{"compound": "wolframite-type ScNbO₄", "space_group": "P2/c, #13", "system": "uniaxial [001] strain of +2%, laterally clamped", "method": "DFT-r2SCAN", "static dielectric constant": 28}
{"compound": "Sr₃S₂Te", "space_group": "P3̄m1, #164", "method": "DFT-PBEsol", "static dielectric constant": 12}
{"compound": "ordered Cd₀.₈Hg₀.₂S", "space_group": "I4̄, #82", "method": "DFT-PBEsol", "remark": "doubtful", "static dielectric constant": 12}
{"compound": "R-Nb₂O₅", "system": "uniaxial [010] strain of +2%, laterally clamped", "method": "DFT-r2SCAN", "static dielectric constant": 28, "experiment": "unstrained Nb2O5 (amorphous): static permittivity 41.4 (ac value)"}
{"compound": "Ba2AlNbO6", "space_group": "Fm-3m", "method": "r²SCAN+D3(BJ)-ATM", "static dielectric constant": 27}
{"compound": "ordered Zn₀.₅Mg₀.₅O", "space_group": "Pmmn, #59", "method": "DFT-r2SCAN", "remark": "doubtful: two programs disagree under PBEsol", "static dielectric constant": 16}
{"compound": "CsNaC2", "space_group": "Pmmn", "method": "DFT-r2SCAN", "static dielectric constant": 7}
{"compound": "tetragonal double perovskite Sr2CdWO6", "space_group": "I4/m", "system": "at 6 GPa", "method": "r²SCAN+D3(BJ)-ATM", "static dielectric constant": 22}
{"compound": "AgCu2PS4", "space_group": "Pmn21", "system": "+1.6% biaxial strain in the (001) plane", "method": "DFT-PBEsol", "remark": "doubtful", "static dielectric constant": 11}
{"compound": "sinoite (Si₂N₂O)", "method": "DFT-PBEsol", "static dielectric constant": 6, "experiment": "static permittivity 4.8 (ceramic, at 10 GHz)"}
{"compound": "MgCdPbZnSe₄", "space_group": "I4̄, #82", "system": "+1% uniaxial deformation along [110]", "method": "DFT-r2SCAN", "static dielectric constant": 10}
{"compound": "RbMgAgTe₂", "space_group": "I4̄m2, #119", "method": "DFT-PBEsol", "static dielectric constant": 11}
{"compound": "ordered BaSe₀.₅S₂.₅", "space_group": "C2, #5", "method": "DFT-r2SCAN", "remark": "doubtful", "static dielectric constant": 9}
{"compound": "Ca₂InSbO₆", "space_group": "C2/m, #12", "system": "-0.8% isotropic strain within the (100) plane", "method": "DFT-r2SCAN", "static dielectric constant": 28}
{"compound": "Be2Zn3SSe4", "space_group": "R3m", "method": "DFT-PBEsol", "static dielectric constant": 9}
{"compound": "scheelite-type SrMoO4", "space_group": "I41/a", "method": "DFT-r2SCAN", "static dielectric constant": 9, "experiment": "static permittivity 9.49 (ceramic, microwave frequency)"}
{"compound": "Cu₃TaS₂Te₂", "space_group": "Cmm2, #35", "system": "-3% uniaxial deformation along [010]", "method": "DFT-r2SCAN", "static dielectric constant": 8}
{"compound": "B₃N₂P", "space_group": "I4̄m2, #119", "method": "DFT-PBEsol", "static dielectric constant": 10}
{"compound": "Fr₂Li₂Hg₂Te₃Se", "space_group": "C2, #5", "method": "DFT-PBEsol", "remark": "doubtful", "static dielectric constant": 14}
{"compound": "ZnSiN2", "space_group": "R-3m", "method": "DFT-PBEsol", "static dielectric constant": 42}
{"compound": "ScAgF₄", "space_group": "P4/mmm, #123", "method": "DFT-r2SCAN", "static dielectric constant": 13}
{"compound": "HgBe₃S₃Se", "space_group": "R3m, #160", "system": "-2% uniaxial deformation along [112̄0]", "method": "DFT-r2SCAN", "static dielectric constant": 10}
{"compound": "SrInClBr₂", "space_group": "P2₁/m, #11", "system": "+2.4% isotropic strain within the (001) plane", "method": "DFT-r2SCAN", "static dielectric constant": 11}
{"compound": "MgAl2SeS3", "space_group": "Cm", "method": "r²SCAN+D3(BJ)-ATM", "static dielectric constant": 7}
{"compound": "BaSiP₂O₈", "space_group": "C2/m, #12", "system": "-1% uniaxial deformation along [010]", "method": "DFT-r2SCAN", "static dielectric constant": 8}
{"compound": "In₆WO₁₂", "space_group": "R3̄, #148", "system": "-1.5% isotropic strain within the (0001) plane", "method": "DFT-PBEsol", "static dielectric constant": 36}
{"compound": "Hf₂ZrTiO₈", "space_group": "Cmm2, #35", "system": "+1.2% isotropic strain within the (001) plane", "method": "DFT-PBEsol", "static dielectric constant": 82}
{"compound": "MgCdTe2", "space_group": "Pmc21", "method": "DFT-r2SCAN", "static dielectric constant": 9}
{"compound": "Ca2H2O2ClBr", "space_group": "P3m1", "method": "DFT-PBEsol", "static dielectric constant": 8}
{"compound": "BaCF", "space_group": "C2/m", "system": "-1.2% biaxial strain in the (001) plane", "method": "DFT-r2SCAN", "static dielectric constant": 8}
{"compound": "Ag₂CdSiS₄", "space_group": "Pmn2₁, #31", "system": "+2.4% biaxial strain in (010), no Poisson relaxation", "method": "DFT-PBEsol", "remark": "doubtful", "static dielectric constant": 10}
{"compound": "Ge₂N₂O", "space_group": "Cmc2₁, #36", "system": "+3% uniaxial deformation along [010]", "method": "DFT-r2SCAN", "static dielectric constant": 7}